Calculated properties

- aluminum diboride (P6/mmm), single-crystalline, specularity parameter p = 0, average over crystal orientations: RPBE + a Boltzmann size-effect model (remark: not checked against measurements; its bulk resistivity comes from a calculation that missed its lab check) thin-film resistivity at 295 K (5 nm thick) 12.4 μΩ cm, thin-film resistivity at 295 K (10 nm thick) 8.46 μΩ cm, thin-film resistivity at 295 K (20 nm thick) 6.25 μΩ cm, thin-film resistivity at 295 K (50 nm thick) 4.80 μΩ cm
- Ca$_{5}$Pd$_{6}$Ge$_{6}$ (Im$\bar{3}$m), r2SCAN-relaxed structure: HSE06 hybrid DFT ballistic conductance per area (across the (001) plane) 0.350 ×10¹⁵ S/m², ballistic conductance per area (across the (110) plane) 0.357 ×10¹⁵ S/m², ballistic conductance per area (across the (111) plane) 0.325 ×10¹⁵ S/m²
- Fe–Co pair (neutral atoms, isolated), ΔE = E$_{pair}$ − ΣE_atom, lowest electronic state identified: scalar-relativistic PBE0 (remark: not checked against measurements) interaction energy (2 Å apart) -0.711 eV
- tetragonal Hf$_{0.5}$Zr$_{0.5}$O$_{2}$ (P42/nmc) whose cation sites are 6.25% Y and 6.25% Sc and whose O sites are 3.12% vacant for charge compensation, zero stress, one Hf$_{14}$Zr$_{14}$Y$_{2}$Sc$_{2}$O$_{62}$ special quasirandom structure (SQS): HSE06 hybrid DFT (remark: not checked against measurements; the tetragonal cell is distorted, and is tetragonal only on average) calculated band gap (counting any defect levels) 5.71 eV
- alpha-Al2O3 (R-3c), As on Al's site: HSE06 hybrid DFT (remark: the host's gap may be too narrow) transition level above valence band (-2/-4) 7.45 eV, transition level below conduction band (-2/-4) 0.66 eV
- Cu(111) (clean surface), bis(ethylcyclopentadienyl)ruthenium adsorbed on a full inhibitor layer of benzenethiol (bound by PhSH → C6H5S* + ½ H2; 5.4 per nm²), less one molecule per cell,, 1.48 nm² surface unit cell, gas-phase pressure of 10 Pa: transition-state theory on rev-vdW-DF2//r2SCAN+rVV10 (remark: not checked against measurements; with estimated vibrations) log10 of the equilibrium fractional coverage by the intact molecule, ignoring reactions (250 °C) -10.2
- the reaction Rh(acac)3* → Rh(CH3C(O)CHC(CH2)O)(acac)2* + H* on Rh(111), acac: acetylacetonate: rev-vdW-DF2 (remark: this method puts whole depositions too far uphill) reaction energy (each species adsorbed separately) -1.20 eV
- Ta-decorated (11$\bar{2}$4)[1$\bar{1}$00] symmetric tilt grain boundary in hcp Ru, segregant areal density 1.55 nm^-2: RPBE (remark: the same calculation in r2SCAN missed its lab check) segregation energy from its most stable site in bulk Ru (negative if bound) (most stable site) -0.42 eV